Compound  Symmetry  Case  Functional  Remark  Result
reaction Mo(CH2CHCH2)Cp(CO)2* → Mo(CH2CHCH)Cp(CO)2* + H* on Mo(110) precovered with 11.4 H per nm²  -  1.75 nm² cell  rev-vdW-DF2  -  stretched C-H bond length in the TS geometry (bond breaking) 1.56 Å; ν_imag of the transition state (magnitude, slab frozen) 646 cm^-1; net atomic Bader charges summed over the adsorbate in the transition state -2.47 e; ZPE correction to the forward barrier -0.09 eV
PtAl  #198  unsupported (110) film with a thickness of 0.34 nm, made, 6 atomic layers, both faces Al-terminated and cut 0.65 Å above the next Al/Pt layer  PBEsol on rescaled r2SCAN geometries  this method missed its lab check on elements' work functions  work function 4.51 eV
Al_Ir in Ir(111) (site depth 2.2 Å)  -  -  rev-vdW-DF2  this method missed its lab check on pure metals  substitution energy E_sub (Al on the Ir site, elemental solid reference states) -1.81 eV; segregation energy E_seg with respect to the same type of site at a depth of 4.4 Å (negative if this site is favoured) -0.53 eV
amorphous In-Ga-Zn oxide (In:Ga:Zn = 1:4:1)  -  O atom (bonded to 1 In and 2 Ga; 3.22 Å from the defect) at interstitial H (charge +1; as a hydroxyl; nearest metals Ga at 2.3 Å, Zn at 2.5 Å, Ga at 2.5 Å, Ga at 2.5 Å and Zn at 2.8 Å)  r²SCAN  such values missed their lab check; a learned potential made the glass; the sign means little, as η is near 1  ¹⁷O NMR quadrupolar coupling parameter C_Q 4.60 MHz; quadrupolar asymmetry parameter ηQ 0.92
a-InGaZnO (In:Ga:Zn = 5:1:3)  -  O atom (bonded to 3 In; 2.77 Å from the defect) at an O vacancy holding two H (charge +2; as one H on metal and a hydroxyl; the missing O was bonded to 3 In and 1 Zn; nearest metals In at 2.0 Å, In at 2.5 Å, In at 2.6 Å, Zn at 2.6 Å and In at 3.6 Å)  HSE06 on r2SCAN geometries  such values missed their lab check; a learned potential made the glass  ¹⁷O NMR quadrupolar coupling parameter C_Q 6.57 MHz
a free-standing (-111) film of 6 cation layers cut from monoclinic (P21/c) ZrO2  -  bare, doped with 2 Gd for Zr and 1 O vacancy per 44 Å² cell, dopants in the outermost cation layer  one-shot HSE06 on r2SCAN+rVV10 orbitals and geometries  not checked against measurements  ΔE_sol (host + bixbyite Gd₂O₃ → doped host + monoclinic ZrO₂) -0.367 eV per Gd
the aqueous cleavage of the Si-Si bond of Si(SiH3)(OH)2-SiH3 (a cluster model of silicon) by HF with HCl  -  3 further explicit waters, etchant at 1 mol/L, its parts already together, associative path  ωB97M-V/C-PCM//B3LYP-D4  this method missed its lab check  Δ‡G at 25 °C (greatest increase from the reactants or any preceding local minimum) 102.1 kJ/mol; common logarithm of the transition-state theory (TST) rate per bond per second with 1 molar pre-associated etchant at 25 °C -5.1
beta-Si3N4  P63/m  Y on Si's site, charge +1, spin 1, about Cs symmetry, nucleus: Si with 4 N at 1.73 to 1.75 Å, 3.32 Å from the atom with the most spin, mean of 2 alike  PBEsol on HSE06 geometries  -  ∫(ρ↑ − ρ↓) dV over the atom's Voronoi cell 0.002 electrons
gaseous WClBr  -  name: bromochlorotungsten  CCSD(T)//ωB97X-D3(BJ)  not checked against measurements; a ground state's spin is unsure  ionization energy without geometry relaxation 8.11 eV; adiabatic ionization energy (AIE) 7.91 eV; vertical first electron affinity 1.86 eV
Si  -  Rh at an interstitial site, in its lowest form at each charge  HSE  -  lowest eigenvalue of the elastic dipole tensor in charge state 0 (positive for lattice expansion) 0.5 eV; middle principal value of the elastic dipole tensor Pij at q = 0 (positive = expands the crystal) 2.3 eV; maximum eigenvalue of the elastic dipole tensor Pij for q = 0 (positive = expansive) 4.7 eV
polar orthorhombic HfO₂  #29  substitutional Ta impurity at the Hf site, net spin 1 μB at charge -4 and 0 μB at charge -5  HSE  an unsure charge correction; the host itself traps this carrier about as well  (4-/5-) charge transition level above the VBM 5.74 eV; (4-/5-) charge transition level below the CBM 0.35 eV
O-site vacancy in the amorphous phase of InGaZnO₄  -  Fermi level at the conduction band minimum, against ½O2  r²SCAN  a learned potential made the glass; not checked against measurements  SD over samples of the formation energy at the ground-state site, q = +2 0.17 eV; SD over samples of the formation energy at the ground-state site, q = 0 0.16 eV
W atom dissolved interstitially in amorphous TaB₂  -  relaxed from the largest voids, mean over sites  r²SCAN  a learned potential made the glass  net Bader charge on W at the saddle point of the lowest-barrier jump 0.56 e; Bader atomic volume of W at the saddle point of the lowest-barrier jump 14.3 Å3; local magnetic moment of W at the transition state of the lowest-barrier jump 0.0 Bohr magnetons; NN distance of W (saddle point, lowest-barrier hop) 2.14 Å
reaction NH₃* + F* → NH₂* + HF* on Si-terminated tetragonal MoSi₂(112)  -  -  optB88-vdW//rev-vdW-DF2  not checked against measurements  reaction energy for separately adsorbed reactants and products 1.38 eV
encounter complex in the gas-phase addition reaction of MoO₂Cl₂ with NH₃ yielding Mo(NH₂O)(OH)Cl₂  -  singlet  ωB97X-D3(BJ)  -  length of the H–N bond that is cleaved in the reaction 1.02 Å; Mayer bond order of the H–N bond broken in the reaction 0.96; distance between the H and O atoms that become bonded in the reaction 2.81 Å; Mayer bond order of the new H–O bond made by the reaction 0.00; distance between the N and O atoms that become bonded in the reaction 2.69 Å; Mayer bond order of the new N–O bond made by the reaction 0.00
aqueous cleavage of the Si-O bond of SiF2-O in the ring SiF2O(SiH2O)3 (a cluster model of SiO2) by water (helped by H3PO4)  -  3 further explicit waters, etchant at 1 mol/L, associative path  PBE0-D3(BJ)/SMD//B3LYP-D4  this method missed its lab check  free energy of the pre-reaction complex with respect to the isolated reactants at 25 °C 23.4 kJ/mol; activation free energy from the separated reactants to the first transition state (Si–O bond formation) at 25 °C 52.4 kJ/mol; Gibbs free energy at 25 °C of adduct intermediate Int1 referenced to the infinitely separated reactants 31.7 kJ/mol; ΔG(separated reactants → TS2) at 25 °C with 2 H transfers in TS2 42.8 kJ/mol; free energy of intermediate 2 (an adduct) with respect to the isolated reactants at 25 °C 32.5 kJ/mol; Gibbs free energy of the third transition state (Si–O cleavage with 2 H transfers) relative to the separated reactants at 25 °C 48.6 kJ/mol
CH₂CCHCCH(ads) → CHCCHCCH(ads) + H(ads) on IrAl(110) with mixed Al/Ir termination  -  -  harmonic transition-state theory on r2SCAN+rVV10//rev-vdW-DF2  the same calculation in rev-vdW-DF2 missed its lab check on barriers  log10 k_fwd (s⁻¹) at 200 °C 9.3; log10 k_fwd (s⁻¹) at 300 °C 10.0; log10 k_fwd (s⁻¹) at 400 °C 10.5; log10(k_rev/s⁻¹) at 300 °C, per site at unit coverages 7.0; log10 of the reactive uptake coefficient per gas-surface collision at T = 300 °C 0.0
an intermediate of the gas-phase protolysis RhCl(PF3)2 + N2H4 → Rh(NH2NH)(PF3)2 + HCl  -  singlet, whose only reacting bonds are the old H-N and the new Rh-N  ωB97X-D3(BJ)  -  entropy minus the summed entropies of the isolated reactants, all at 1 bar and 298 K -172.8 J/(mol K); additional inter-reactant Cl–H bond distance 2.00 Å; Mayer bond order (MBO) of the additional Cl–H bond linking the reactants 0.26; Hirshfeld group charge Q of the atoms originating from the first reactant -0.32 e
clean C(100)-(2×1) surface of diamond, with symmetric dimers, after uptake of 19.8 F atoms/nm²  -  reaction 1/2 F2(g) → F(surface), 1.01 nm² cell  RPBE//r2SCAN+rVV10  r2SCAN+rVV10 missed its lab check on metals; a rebuilt layer, which a real surface needn't reach; r2SCAN+rVV10's magnetism here may be an artefact; this coverage is unstable against its neighbours, or a lower structure was missed  mean ΔE_rxn from zero up to this coverage -2.60 eV; mean differential reaction energy over the coverage step from 15.8 per nm² to this coverage -0.03 eV
amorphous InZnO_x (In/Zn = 1/3)  -  Zn atom (bonded to 4 O; 3.99 Å from the defect) at an O vacancy holding one H (charge +1; as H on metal; the missing O was bonded to 1 In and 3 Zn; nearest metals Zn at 1.7 Å, In at 2.1 Å, Zn at 2.2 Å, Zn at 2.5 Å and Zn at 3.1 Å)  LAK on r2SCAN geometries  such values missed their lab check; a learned potential made the glass  ⁶⁷Zn NMR quadrupolar coupling parameter C_Q 28.0 MHz
the aqueous cleavage of the Si-H bond of Si(SiH3)(PH2)(OH)-H (a cluster model of silicon with phosphorus) by F⁻  -  3 further explicit waters, etchant at 1 mol/L, associative path  LC-ωPBE-D3(BJ)/SMD//B3LYP-D4  this method missed its lab check; no saddle was found, so a constrained structure stands in for it  ΔG(isolated reactants → transition state 2) for cleavage of the Si–H bond at 25 °C 95.8 kJ/mol
*CH₂NH₂ → *CH₂NH + *H on C54-TiSi₂(111) (Si-terminated)  -  -  rev-vdW-DF2  this method missed its lab check  transition-state energy relative to the adsorbed reactant 0.96 eV
the gas-phase dissociative electron attachment e⁻ + SbH2I → SbHI⁻ + H  -  -  CCSD(T)//ωB97X-D3(BJ)  not checked against measurements  reaction threshold energy from thermochemistry at 0 K 0.85 eV
electron ionization of gaseous Ti(NH₂)₄ with neutral loss of Ti(NH₂)₃ to leave NH₂⁺ and 2 free electrons  -  -  CCSD(T)//ωB97X-D3(BJ)  not checked against measurements  reaction threshold energy from thermochemistry at 0 K 14.92 eV